CdHgBr4 (P-4m2) by PBEsol+D3(BJ) => V/N 31 A^3/atom
Sr2TiRuO6 (P4/mmm) by rVV10 => N(E) within ~0.2 eV of EF 0.353 states/eV per atom, spin polarization near the Fermi level 21.88 %, largest local magnetic moment (spin contribution) 0.393 μB
CdZn4S5 (R3m), -1.2% biaxial strain in the (10-10) plane by DFT-PBE => directional harmonic mean hole mass ⟨1/mh*⟩⁻¹ 0.568 m_0, energy difference ΔE with respect to the unstrained lattice 2.108 meV atom⁻¹, average in-plane stress (tensile positive) -1.309 GPa
Cd2ZnSeTe2 (Imm2) by DFT-r2SCAN => theoretical direct band gap 1.255 eV